Calculated properties

[LDA] GaZr3O (Cmcm, no. 63): net magnetic moment μ = 0.00 μB/atom
[r2SCAN] C40 NbSi2 (P6422), (11-21) surface: surface formation energy = 2.04 J m-2
[HSE06+D3] Bi2GeS4 (R-3m, no. 166): enthalpy of formation = -0.33 eV atom⁻¹
[r2SCAN] sillenite GaBi12O20(110) surface: surface formation energy = 0.50 J m-2